{"formula": "bare Co(0001)", "case": "reaction SiMe2(NMe2)2 → C6H17N2Si* + H* (by C-H scission; SiMe2(NMe2)2 = bis(dimethylamino)dimethylsilane), 0.84 nm² cell", "xc": "r2SCAN+rVV10", "remark": "crowded by its periodic images", "Bader charge of the reacting Co atom at the transition state [e]": 0.09, "Bader charge of the reacting C atom at the transition state [e]": -0.99, "Bader charge of the reacting H atom at the transition state [e]": -0.11}